First-principles data

| crystal | functional | remark | result |
|---|---|---|---|
| orthorhombic BeSiN2(010) with a cubic PbTe(110) overlayer | r2SCAN+rVV10 | - | work of separation per unit area 0.576 J m⁻²; shortest nearest-neighbour distance across the interface 2.49 angstrom; interfacial dipole shift -0.873 eV |
| cubic CdS(110) with a hexagonal La(0001) overlayer | r2SCAN+rVV10 | this method failed a lab check: work of separation | work of separation per unit area 2.11 J m⁻² |
| tetragonal TaAs(103) on top of monoclinic Al2O3(100) | r2SCAN+rVV10 with HSE06 band edges | this method failed a lab check: a barrier's change between two metals on one substrate | Schottky barrier height for electrons 3.42 eV; Schottky barrier height for holes 3.21 eV |
| Pt(001) bonded to AlF3(11−20) | r2SCAN+rVV10 | this method failed a lab check: a work of adhesion's change between two substrates | interface separation energy 0.290 J m⁻²; interfacial work of adhesion (bounded above by 2γ of the metal) 0.288 J m⁻²; wetting angle θ 152 deg |
| fcc Co(110) on top of tetragonal AlInAs2(100) [zincblende (110)] | r2SCAN+rVV10 with HSE06 band edges | this method failed a lab check: a barrier's change between two metals on one substrate | Schottky barrier height for electrons 0.611 eV; Schottky barrier height for holes 0.787 eV |
| GaAs–Al0.75Ga0.25As0.625P0.375 heterointerface on GaAs(001) | HSE06 with spin–orbit coupling | - | conduction-band offset (second layer minus the first layer) 0.0509 eV; valence-band offset (first layer minus the second layer) 0.555 eV; calculated band gap of the first layer 1.30 eV; calculated band gap of the second layer 1.91 eV |
| cubic ZnTe(100) with a hexagonal MoTe2(0001) overlayer, fit 2 | r2SCAN+rVV10 | - | work of separation per unit area 0.286 J m⁻²; shortest nearest-neighbour distance across the interface 2.93 angstrom; interfacial dipole shift -0.533 eV |
| TiO2(112) (I4_1/amd) with a cubic SrTe(100) overlayer | r2SCAN+rVV10 | - | work of separation per unit area 0.462 J m⁻²; shortest nearest-neighbour distance across the interface 2.36 angstrom; interfacial dipole shift -1.02 eV |